First-principles data

## CoLa8Pd2Rh (P2/m)
r2SCAN meta-GGA results
average Bader volume of La: 29.8 Å³
average Bader volume of Co: 28.4 Å³
average Bader volume of Rh: 35.6 Å³
average Bader volume of Pd: 37.8 Å³

## KNiO8Os2 (C2/m)
r2SCAN+U results
K 3p electron count per atom (filled states): 6.0
occupied K 3p band center relative to the Fermi level: -13.52 eV
Ni 3d electron count per atom (filled states): 8.2
occupied Ni 3d band center relative to the Fermi level: -4.11 eV
Os 5d electron count per atom (filled states): 5.0
occupied Os 5d band center relative to the Fermi level: -6.57 eV